Simulation summary

Crystal, System, Theory, Remark, Result
non-crystalline SiCN hydrogenated to 21 at.% H (cell formula Si46N32C26H28), "one Kr atom, most stable site in a single supercell, center 1.69 Å from the nearest unperturbed host atom, shortest guest–host distance d(Kr–H) = 2.55 Å, static", r²SCAN+rVV10, the glass is a bond-switching model; bonds of the glass change; counted from a lower form of the glass, "highest harmonic vibrational wavenumber of the guest in the rigid glass 80 1/cm; guest harm. vib. freq. (2nd highest, glass fixed) 60 1/cm; ω_harm of the guest (3rd highest mode, fixed host) 30 1/cm"
porous methylated silica glass (SiCOH) containing two CH3 groups per three Si (modeled by Si27C18O45H54), "one He atom, most stable site in a single supercell, center 2.72 Å from the nearest unperturbed host atom, shortest guest–host distance d(He–H) = 2.75 Å, static", r²SCAN+rVV10, the glass is a bond-switching model, highest harmonic vibrational wavenumber of the guest in the rigid glass 110 1/cm
HfO2 in non-crystalline form, "one Ar atom, saddle point at a single cell's diffusion bottleneck, in an Hf4O4 ring, centered 1.78 Å from the closest atom of the guest-free glass, closest contact d(Ar–O) = 2.40 Å", r²SCAN+rVV10, a learned potential made the glass; bonds of the glass change; a lower path may be missing, "highest harmonic vibrational wavenumber of the guest in the rigid glass 360 1/cm; guest harm. vib. freq. (2nd highest, glass fixed) 290 1/cm"
Si2N2O in non-crystalline form, "one H2O molecule, bottleneck in one glass cell, saddle-point geometry, ring composition 7 Si + 5 N + 2 O, center-to-nearest-atom distance 1.89 Å in the unperturbed host, shortest contact r(H···O) = 1.29 Å", r²SCAN+rVV10, "a learned potential made the glass; for the intact gas, which may also react with the glass", "highest harmonic vibrational wavenumber of the guest in the rigid glass 2960 1/cm; guest harm. vib. freq. (2nd highest, glass fixed) 2390 1/cm; ω_harm of the guest (3rd highest mode, fixed host) 1790 1/cm; guest harm. vib. freq. (4th highest, glass fixed) 1210 1/cm; guest harm. vib. freq. (5th highest, glass fixed) 930 1/cm; guest harm. vib. freq. (6th highest, glass fixed) 760 1/cm"
ZrO2 in non-crystalline form, "one Ar atom, most stable site in a single supercell, center 2.31 Å from the nearest unperturbed host atom, shortest guest–host distance d(Ar–O) = 2.50 Å, static", r²SCAN+rVV10, a learned potential made the glass; bonds of the glass change, "highest harmonic vibrational wavenumber of the guest in the rigid glass 270 1/cm; guest harm. vib. freq. (2nd highest, glass fixed) 200 1/cm; ω_harm of the guest (3rd highest mode, fixed host) 120 1/cm"
PSG with a 1:8 P:Si atomic ratio (modeled as Si32P4O74), "one H2 molecule, bottleneck in one glass cell, saddle-point geometry, ring composition 9 Si + 2 P + 11 O, center-to-nearest-atom distance 1.42 Å in the unperturbed host, shortest contact r(H···O) = 1.98 Å", r²SCAN+rVV10, the glass is a bond-switching model, "highest harmonic vibrational wavenumber of the guest in the rigid glass 4410 1/cm; guest harm. vib. freq. (2nd highest, glass fixed) 750 1/cm; ω_harm of the guest (3rd highest mode, fixed host) 400 1/cm; guest harm. vib. freq. (4th highest, glass fixed) 380 1/cm; guest harm. vib. freq. (5th highest, glass fixed) 260 1/cm"
SiO2 in non-crystalline form, "one Cl2 molecule, most stable site in a single supercell, center 3.02 Å from the nearest unperturbed host atom, shortest guest–host distance d(Cl–O) = 2.52 Å, static", r²SCAN+rVV10, a learned potential made the glass, "highest harmonic vibrational wavenumber of the guest in the rigid glass 540 1/cm; guest harm. vib. freq. (2nd highest, glass fixed) 150 1/cm; ω_harm of the guest (3rd highest mode, fixed host) 120 1/cm; guest harm. vib. freq. (4th highest, glass fixed) 110 1/cm; guest harm. vib. freq. (5th highest, glass fixed) 100 1/cm; guest harm. vib. freq. (6th highest, glass fixed) 80 1/cm"
low-k organosilicate glass (SiCOH) with a 1:3 CH3:Si ratio (Si30C10O55H30 supercell), "one HCl molecule, saddle point at a single cell's diffusion bottleneck, in an Si13O13 ring, centered 1.07 Å from the closest atom of the guest-free glass, closest contact d(H–O) = 1.76 Å", r²SCAN+rVV10, "the glass is a bond-switching model; one of the path's saddles is unconfirmed, so the barrier may be too low; the top is approximate, as no saddle converged", "highest harmonic vibrational wavenumber of the guest in the rigid glass 2580 1/cm; guest harm. vib. freq. (2nd highest, glass fixed) 600 1/cm; ω_harm of the guest (3rd highest mode, fixed host) 440 1/cm; guest harm. vib. freq. (4th highest, glass fixed) 170 1/cm; guest harm. vib. freq. (5th highest, glass fixed) 70 1/cm"
amorphous SiOCN with 11% H (modelled as Si40O40N18C10H14), "one Kr atom, at one cell's lowest site, centred 2.99 Å from the nearest atom of the undisturbed glass, closest contact Kr to H 3.00 Å, at rest", r²SCAN+rVV10, the glass is a bond-switching model, "highest harmonic vibrational wavenumber of the guest in the rigid glass 40 1/cm; guest harm. vib. freq. (2nd highest, glass fixed) 30 1/cm; ω_harm of the guest (3rd highest mode, fixed host) 10 1/cm"
hydrogenated amorphous silicon carbide (SiC:H) with 42% H (modelled as Si40C44H60), "one NH3 molecule, at one cell's bottleneck, centred 1.63 Å from the nearest atom of the undisturbed glass, closest contact H to H 1.65 Å, at the transition state", r²SCAN+rVV10, the glass is a bond-switching model; a lower path may be missing, "guest harm. vib. freq. (7th highest, glass fixed) 420 1/cm; guest harm. vib. freq. (8th highest, glass fixed) 350 1/cm; guest harm. vib. freq. (9th highest, glass fixed) 290 1/cm; guest harm. vib. freq. (10th highest, glass fixed) 250 1/cm; guest harm. vib. freq. (11th highest, glass fixed) 210 1/cm"
non-crystalline SiCN hydrogenated to 39 at.% H (cell formula Si36N22C28H54), "one Kr atom, most stable site in a single supercell, center 2.71 Å from the nearest unperturbed host atom, shortest guest–host distance d(Kr–H) = 2.75 Å, static", r²SCAN+rVV10, the glass is a bond-switching model, "highest harmonic vibrational wavenumber of the guest in the rigid glass 60 1/cm; guest harm. vib. freq. (2nd highest, glass fixed) 50 1/cm; ω_harm of the guest (3rd highest mode, fixed host) 30 1/cm"
amorphous Si42C10O64 cell representing H-free SiOC with 9 at.% C, "one H2 molecule, bottleneck in one glass cell, saddle-point geometry, ring composition 10 Si + 1 C + 9 O, center-to-nearest-atom distance 2.33 Å in the unperturbed host, shortest contact r(H···O) = 2.20 Å", r²SCAN+rVV10, the glass is a bond-switching model, "highest harmonic vibrational wavenumber of the guest in the rigid glass 4390 1/cm; guest harm. vib. freq. (2nd highest, glass fixed) 670 1/cm; ω_harm of the guest (3rd highest mode, fixed host) 590 1/cm; guest harm. vib. freq. (4th highest, glass fixed) 340 1/cm; guest harm. vib. freq. (5th highest, glass fixed) 310 1/cm"
fluorosilicate glass (SiOF) with 7% F (modelled as Si36F8O68), "one NO molecule, at one cell's lowest site, centred 2.82 Å from the nearest atom of the undisturbed glass, closest contact O to F 2.89 Å, at rest", r²SCAN+rVV10, the glass is a bond-switching model; the search can miss sites where the gas takes an electron or reacts, "highest harmonic vibrational wavenumber of the guest in the rigid glass 2000 1/cm; guest harm. vib. freq. (2nd highest, glass fixed) 130 1/cm; ω_harm of the guest (3rd highest mode, fixed host) 90 1/cm; guest harm. vib. freq. (4th highest, glass fixed) 80 1/cm; guest harm. vib. freq. (5th highest, glass fixed) 50 1/cm"
organosilicate glass (SiCOH) with CH2 as a quarter of its bridges (modelled as Si32C16O48H32), "one CO2 molecule, at one cell's lowest site, centred 2.94 Å from the nearest atom of the undisturbed glass, closest contact O to H 2.75 Å, at rest", r²SCAN+rVV10, the glass is a bond-switching model, "guest harm. vib. freq. (7th highest, glass fixed) 60 1/cm; guest harm. vib. freq. (8th highest, glass fixed) 40 1/cm"
OSG (SiCOH) with one methyl group per Si atom (modeled as Si22C22O33H66), "one CH4 molecule, solute at rest in its lowest-energy site in one amorphous cell, centred 2.81 Å from the nearest atom of the solute-free host, minimum solute–host separation r(H–H) = 2.43 Å", r²SCAN+rVV10, the glass is a bond-switching model, "guest harm. vib. freq. (13th highest, glass fixed) 90 1/cm; guest harm. vib. freq. (14th highest, glass fixed) 80 1/cm"
"a-SiOₓ (x = 1.75, Si40O70 model)", "one H2O molecule, most stable site in a single supercell, center 2.71 Å from the nearest unperturbed host atom, shortest guest–host distance d(H–O) = 2.06 Å, static", r²SCAN+rVV10, the glass is a bond-switching model, "guest harm. vib. freq. (7th highest, glass fixed) 220 1/cm; guest harm. vib. freq. (8th highest, glass fixed) 190 1/cm; guest harm. vib. freq. (9th highest, glass fixed) 150 1/cm"
amorphous SiBCN with 8 at.% H (Si28B24N54C8H10 model), "one CO molecule, transition state at the bottleneck of one simulation cell, in a ring of 7 Si, 2 B and 9 N atoms, centered 1.65 Å from the nearest atom of the unperturbed glass, shortest contact C–H 1.93 Å", r²SCAN+rVV10, "the glass is a bond-switching model; for the intact gas, which may also react with the glass", "highest harmonic vibrational wavenumber of the guest in the rigid glass 2090 1/cm; guest harm. vib. freq. (2nd highest, glass fixed) 270 1/cm; ω_harm of the guest (3rd highest mode, fixed host) 250 1/cm; guest harm. vib. freq. (4th highest, glass fixed) 190 1/cm; guest harm. vib. freq. (5th highest, glass fixed) 110 1/cm"
amorphous SiOₓ with x = 1.5 (modelled as Si44O66), "one H2O molecule, at one cell's bottleneck, in a ring of 6 Si and 6 O atoms, centred 2.13 Å from the nearest atom of the undisturbed glass, closest contact H to O 1.79 Å, at the transition state", r²SCAN+rVV10, the glass is a bond-switching model, "guest harm. vib. freq. (7th highest, glass fixed) 340 1/cm; guest harm. vib. freq. (8th highest, glass fixed) 310 1/cm"
a-C:H network whose H atomic fraction is 36% (represented by C96H54), "one CH4 molecule, bottleneck of one cell, centre to nearest atom in the undisturbed glass: 1.65 Å, closest contact: H–H 1.74 Å, transition state", r²SCAN+rVV10, the glass is a bond-switching model, "guest harm. vib. freq. (7th highest, glass fixed) 1370 1/cm; guest harm. vib. freq. (8th highest, glass fixed) 1340 1/cm; guest harm. vib. freq. (9th highest, glass fixed) 1320 1/cm; guest harm. vib. freq. (10th highest, glass fixed) 690 1/cm; guest harm. vib. freq. (11th highest, glass fixed) 490 1/cm; guest harm. vib. freq. (12th highest, glass fixed) 420 1/cm"
borophosphosilicate glass with three B and two P to 14 Si (modelled as Si28B6P4O75), "one Kr atom, at one cell's lowest site, centred 3.09 Å from the nearest atom of the undisturbed glass, closest contact Kr to O 3.23 Å, at rest", r²SCAN+rVV10, the glass is a bond-switching model, "highest harmonic vibrational wavenumber of the guest in the rigid glass 80 1/cm; guest harm. vib. freq. (2nd highest, glass fixed) 50 1/cm; ω_harm of the guest (3rd highest mode, fixed host) 40 1/cm"
Si4O5N2 in non-crystalline form, "one H2 molecule, most stable site in a single supercell, center 2.89 Å from the nearest unperturbed host atom, shortest guest–host distance d(H–O) = 2.73 Å, static", r²SCAN+rVV10, a learned potential made the glass, "highest harmonic vibrational wavenumber of the guest in the rigid glass 4340 1/cm; guest harm. vib. freq. (2nd highest, glass fixed) 330 1/cm; ω_harm of the guest (3rd highest mode, fixed host) 300 1/cm; guest harm. vib. freq. (4th highest, glass fixed) 260 1/cm; guest harm. vib. freq. (5th highest, glass fixed) 180 1/cm; guest harm. vib. freq. (6th highest, glass fixed) 120 1/cm"
non-crystalline SiO2 with 1 mol of OH per 6 mol of Si (simulation cell Si36O75H6), "one CH4 molecule, at one cell's bottleneck, in a ring of 10 Si and 10 O atoms, centred 0.72 Å from the nearest atom of the undisturbed glass, closest contact H to H 1.77 Å, at the transition state", r²SCAN+rVV10, the glass is a bond-switching model, "guest harm. vib. freq. (13th highest, glass fixed) 290 1/cm; guest harm. vib. freq. (14th highest, glass fixed) 240 1/cm"
HfAl2O5 in non-crystalline form, "one H2O molecule, TS geometry at one supercell's bottleneck, centred 1.73 Å from the nearest atom of the empty host, with a closest H–O contact of 1.30 Å", r²SCAN+rVV10, "a learned potential made the glass; for the intact gas, which may also react with the glass", "highest harmonic vibrational wavenumber of the guest in the rigid glass 3740 1/cm; guest harm. vib. freq. (2nd highest, glass fixed) 2200 1/cm; ω_harm of the guest (3rd highest mode, fixed host) 1590 1/cm; guest harm. vib. freq. (4th highest, glass fixed) 1190 1/cm; guest harm. vib. freq. (5th highest, glass fixed) 920 1/cm; guest harm. vib. freq. (6th highest, glass fixed) 810 1/cm"
a-SiN:H with 20 at.% H (Si44N62H26 model), "one NO molecule, most stable site in a single supercell, center 2.2 Å from the nearest unperturbed host atom, shortest guest–host distance d(N–H) = 2.25 Å, static", r²SCAN+rVV10, the glass is a bond-switching model; the search can miss sites where the gas takes an electron or reacts, "highest harmonic vibrational wavenumber of the guest in the rigid glass 1900 1/cm; guest harm. vib. freq. (2nd highest, glass fixed) 220 1/cm; ω_harm of the guest (3rd highest mode, fixed host) 180 1/cm; guest harm. vib. freq. (4th highest, glass fixed) 130 1/cm; guest harm. vib. freq. (5th highest, glass fixed) 90 1/cm"